DFT results

formula & symmetry & system & theory & remark & result \\
\hline
Cu3Ge18O32 & Pm & wavelength: 555, thickness: 200 & r2SCAN & - & b* value 5; chroma 9; flat-surface solar absorptance 75 %; T_vis (daylight, 200 nm thick film) 4 %; spectral width of the hyperbolic region 0.10 eV; difference in %R between polarizations (λ = 555 nm) 9 points \\
Cs2MgHfO4(213) & I-4 & - & r2SCAN & perhaps lowered by a distortion & surface energy per unit area 0.61 J m-2 \\
CdGa3SiP5 & C222_1 & - & r2SCAN & - & atomic volume 20.6 Å^3/atom \\
Cs2Sb2(O2)F10 & P2/m & - & HSE06 & - & theoretical energy band gap 5.07 eV \\